* Si(001)-2×1 with H termination, reaction GeH3SiH3(g) + H* → GeH3* + SiH4(g) (exchange with a surface group; the molecule's Ge atom gives one of its own H atoms to the leaving group, and takes the surface's) at a surface Ge atom next to Si, calculated in a cell of 2.36 square nanometers: transition-state theory on HSE06-D3(BJ)//r²SCAN+rVV10 with a ωB97M-V cluster correction (remark: not checked against measurements) log10 of the first-order rate constant in s⁻¹ for barrier crossing from the adsorbed state at 800 °C 6.3, log10 of the first-order rate constant in s⁻¹ for barrier crossing from the adsorbed state at 1000 °C 7.5
* clean α-Al₂O₃(0001) surface, reaction SiH3* → SiH2* + H* (further dissociation; following SiH3(NiPr2) → SiH3* + NiPr2*; the grafted Si is bonded to one O of the surface), cell cross-section 1.37 nm² parallel to the surface: transition-state theory on HSE06-D3(BJ)//r²SCAN+rVV10 (remark: not checked against measurements) log10(k/s⁻¹) at 100 °C 8.1, log10(k/s⁻¹) at 200 °C 8.9, log10(k/s⁻¹) at 300 °C 9.5, log10(k/s⁻¹) at 400 °C 9.8
* β-Si3N4(0001) with 6.0 Cl and 6.0 NH per nm², etch step (*N)2(*NH)SiCl + HF(g) + H2O(g) → (*N)2(*NH)SiF + HCl(g) + H2O(g) (HF replacing Cl, with H2O as the proton's relay), 1.50 nm² cell: transition-state theory on HSE06-D3(BJ)//r²SCAN+rVV10 with a CCSD(T) cluster correction (remark: r2SCAN+rVV10 missed its lab check on barriers) base-10 logarithm of the first-order rate constant in s⁻¹ for reaction of the adsorbed reactant at 25 °C -15.3, base-10 logarithm of the first-order rate constant in s⁻¹ for reaction of the adsorbed reactant at 250 °C -4.1, base-10 logarithm of the first-order rate constant in s⁻¹ for reaction of the adsorbed reactant at 600 °C 1.7
* α-AlF₃(112̄0) slab, ligand transfer F* + Hhfac → hfac* + HF, which hands hfac to a top Al atom (originally bonded to 5 F), simulation cell with a 1.39 nm² cross-section parallel to the surface: transition-state theory on r²SCAN+rVV10 (remark: this method missed its lab check on barriers) log10 of the first-order rate constant in s⁻¹ for reaction of the adsorbed reactant at 150 °C -2.0, log10 of the first-order rate constant in s⁻¹ for reaction of the adsorbed reactant at 250 °C 1.0, log10 of the first-order rate constant in s⁻¹ for reaction of the adsorbed reactant at 350 °C 3.1
* AlAs(110) slab, otherwise clean, reaction SiH3* → SiH2* + H* (decomposition of an adsorbed fragment; the group's H moves to a surface Al atom that is two bonds from its site, and its Si atom bonds to a surface As atom that is three or more bonds from its site) at two bonded surface atoms (Al-SiH3 and As-H), calculated in a cell of 1.36 square nanometers: transition-state theory on RPBE//r²SCAN+rVV10 (remark: r2SCAN+rVV10 missed its lab check on barriers) log10 of the barrier-crossing rate constant (k in s⁻¹) at 400 °C 4.8, log10 of the barrier-crossing rate constant (k in s⁻¹) at 550 °C 6.0, log10 of the barrier-crossing rate constant (k in s⁻¹) at 700 °C 6.9
* hydroxylated anatase TiO₂(001) (4.7 terminal OH nm⁻²), reaction O-H* + O-Ti(OH)3* → (O)2Ti(OH)2* + H2O (condensation; following O-H* + TiCl4 → O-TiCl3* + HCl and then O-TiCl3* + H2O → O-TiCl2(OH)* + HCl and then O-TiCl2(OH)* + H2O → O-TiCl(OH)2* + HCl and then O-TiCl(OH)2* + H2O → O-Ti(OH)3* + HCl; the grafted Ti is bonded to two O of the surface), cell cross-section 1.28 nm² parallel to the surface: transition-state theory on ωB97M-V//r²SCAN+rVV10 (remark: not checked against measurements; the products lie above the transition state) log10(k/s⁻¹) at 100 °C 6.3, log10(k/s⁻¹) at 200 °C 7.6, log10(k/s⁻¹) at 300 °C 8.4, log10(k/s⁻¹) at 400 °C 9.0
* H-terminated Ge(111) (one H per surface Ge atom), etch step (*Ge)GeH(OH)2 + HF(g) + H2O(g) → *GeH + GeHF(OH)2(g) + H2O(g) (HF breaking the last Ge-Ge back bond, with H2O as the proton's relay), computational cell spanning 1.25 nm² in the surface plane: transition-state theory on HSE06-D3(BJ)//r²SCAN+rVV10 with a ωB97M-V cluster correction (remark: r2SCAN+rVV10 missed its lab check on barriers; this method's largest rise lies between other states) base-10 logarithm of the first-order rate constant in s⁻¹ for reaction of the adsorbed reactant at 25 °C -15.4, base-10 logarithm of the first-order rate constant in s⁻¹ for reaction of the adsorbed reactant at 250 °C -3.2, base-10 logarithm of the first-order rate constant in s⁻¹ for reaction of the adsorbed reactant at 600 °C 3.3
* α-cristobalite SiO₂(101) surface with 4.9 single silanol groups/nm², reaction O-SiH2(OH)* + H2O → O-SiH(OH)2* + H2 (co-reactant's ligand exchange; following O-H* + SiH2(NEt2)2 → O-SiH2(NEt2)* + HNEt2 and then O-SiH2(NEt2)* + H2O → O-SiH2(OH)* + HNEt2; the grafted Si is bonded to one O of the surface), calculated in a cell of 1.63 square nanometers: transition-state theory on HSE06-D3(BJ)//r²SCAN+rVV10 (remark: r2SCAN+rVV10 missed its lab check on barriers; a higher saddle may lie on the way) log10 of the first-order rate constant in s⁻¹ for barrier crossing from the adsorbed state at 300 °C -1.3, log10 of the first-order rate constant in s⁻¹ for barrier crossing from the adsorbed state at 400 °C 0.5
* hydroxylated β-Ga₂O₃(010) (5.8 terminal OH nm⁻², 5.8 bridging OH nm⁻²), reaction O-H* + Sn(NMe2)4 → O-Sn(NMe2)3* + HNMe2 (first ligand exchange), calculated in a cell of 1.37 square nanometers: transition-state theory on r²SCAN+rVV10 (remark: this method missed its lab check on barriers; a lower path may exist; the products lie above the transition state) log10 of the first-order rate constant in s⁻¹ for barrier crossing from the adsorbed state at 100 °C 8.5, log10 of the first-order rate constant in s⁻¹ for barrier crossing from the adsorbed state at 200 °C 9.4, log10 of the first-order rate constant in s⁻¹ for barrier crossing from the adsorbed state at 300 °C 10.0, log10 of the first-order rate constant in s⁻¹ for barrier crossing from the adsorbed state at 400 °C 10.4
* Si(100)-(2×1) with a monolayer of hydrogen (one H on every dimerized Si), reaction Si-H* + Al2Me6 → Si-Al2Me5* + CH4 (ligand exchange on a hydrogen-ended surface), calculated in a cell of 1.18 square nanometers: transition-state theory on r²SCAN+rVV10 (remark: not checked against measurements) log10 of the first-order rate constant in s⁻¹ for barrier crossing from the adsorbed state at 100 °C -8.7, log10 of the first-order rate constant in s⁻¹ for barrier crossing from the adsorbed state at 200 °C -4.2, log10 of the first-order rate constant in s⁻¹ for barrier crossing from the adsorbed state at 300 °C -1.2, log10 of the first-order rate constant in s⁻¹ for barrier crossing from the adsorbed state at 400 °C 0.8
* bare m-HfO₂(1̄11) surface, ligand transfer O* + SiF4 → O-SiF3* + F*, which hands F to a top Hf atom (originally bonded to 6 O), simulation cell with a 1.31 nm² cross-section parallel to the surface: transition-state theory on ωB97M-V//r²SCAN+rVV10 (remark: not checked against measurements; a higher saddle may lie on the way; the saddle covers only a later part of the step) log10 of the first-order rate constant in s⁻¹ for reaction of the adsorbed reactant at 150 °C 11.6, log10 of the first-order rate constant in s⁻¹ for reaction of the adsorbed reactant at 250 °C 11.9, log10 of the first-order rate constant in s⁻¹ for reaction of the adsorbed reactant at 350 °C 12.1
* otherwise clean InP(111)A-2×2, reaction H* + H* → H2(g) (recombinative desorption) at two bonded surface atoms (In-H and P-H), 1.80 nm² cell: transition-state theory on HSE06-D3(BJ)//r²SCAN+rVV10 (remark: r2SCAN+rVV10 missed its lab check on barriers; a higher saddle may lie on the way) log10(k/s⁻¹) at 400 °C 1.4, log10(k/s⁻¹) at 550 °C 3.6, log10(k/s⁻¹) at 700 °C 5.1